Simulation summary

HSE06 gives Ba2NiSi3 (P-62m) (r2SCAN structure) a mean Fermi velocity of 5.68 ×10⁵ m/s. r2SCAN+rVV10 gives a freestanding Hf<sub>0.5</sub>Zr<sub>0.5</sub>O<sub>2</sub> membrane with (011) faces and 8 cation layers, derived from the monoclinic P21/c polymorph (Hf and Zr in alternate planes, with 5 H2O taken up on each face per 38 Å² cell) (remark: not checked against measurements) a mean cation Bader charge in cation layer 1 (counted from the surface, mean of both faces) of 2.69 e, a mean cation Bader charge in cation layer 2 (counted from the surface, mean of both faces) of 2.67 e, a mean cation Bader charge in cation layer 3 (counted from the surface, mean of both faces) of 2.66 e and a mean cation Bader charge in cation layer 4 (counted from the surface, mean of both faces) of 2.66 e. PBEsol predicts that the Al-rich antiphase boundary on (1 1 1) with displacement vector 1/2[1 -1 1] in CsCl-type ScAl (remark: not checked against measurements) has an antiphase boundary energy (at the chemical potential of elemental Al) of 0.464 J/m². HSE06-D3(BJ) on r2SCAN+rVV10 geometries predicts that a parallel bilayer of SnS2 on H-MoTe2 midway between AbA BcA and AbA CaB stacking (sites lettered from the bottom, anions in capitals, strained to a common lattice) (remark: not checked against measurements) has an electrostatic potential step (vacuum above minus below) of -27.7 mV. rev-vdW-DF2//r2SCAN+rVV10 gives Mo(CO)6 adsorbed on a full inhibitor layer of HCOOH (bound by HCOOH + NH2* → CHO2* + NH3; 4.3 per nm²), less one molecule per cell, on amorphous Si<sub>3</sub>N<sub>4</sub> with 4.3×10¹⁴ cm⁻² NH<sub>2</sub> and 4.3×10¹⁴ cm⁻² NH (1.16 nm² cell) (remark: not checked against measurements; one patch of a glass that a learned potential made; the slab has a lower form) a molecular adsorption energy (negative if bound) of -0.54 eV. r²SCAN gives AlRu (Pm-3m) (in compression along [100], other stresses relaxed) (remark: the structure may change to another form before the highest stress; past the first instability in r2SCAN) a transverse strain (perpendicular to the load and to [010], at 19.5% compressive strain) of 9.2 %, a transverse strain (perpendicular to the load and to [010], at 20% compressive strain) of 9.8 %, a transverse strain (perpendicular to the load and to [010], at 22% compressive strain) of 11.9 %, a transverse strain (perpendicular to the load and to [010], at 24% compressive strain) of 13.9 %, a transverse strain (perpendicular to the load and to [010], at 26% compressive strain) of 15.7 % and a transverse strain (perpendicular to the load and to [010], at 28% compressive strain) of 17.2 %. PBEsol gives the band of the antisymmetric Hf-O stretch of O bonded to two Hf (mixed with the skeletal bend at Hf bonded to seven O; one mode per cell) at the reacting site before the step (O)2HfCl2* + H2O → (O)2HfCl(OH)* + HCl (earlier: HfCl4 binds at O-H and loses Cl as HCl, then the grafted group loses Cl as HCl to another O-H) on hydroxylated (-111) surface of monoclinic HfO<sub>2</sub> with 2.3 terminal OH/nm² and 2.3 bridging OH/nm² (1.3 nm² cell) (remark: not checked against measurements; rough, from few k-points) an infrared intensity (per cell, summed over both in-plane directions) of 410 km/mol. rev-vdW-DF2//r2SCAN+rVV10 predicts that the etch step *WBr3 + *Br → WBr4(g) (the W is an adatom, and takes Br from the terrace) on W(110) with a terrace Br coverage of 3.5 nm⁻² (1.13 nm² cell) (remark: not checked against measurements; the open-shell product is less sure) has a desorption energy of the gaseous product (from its lowest adsorbed form found) of 5.69 eV.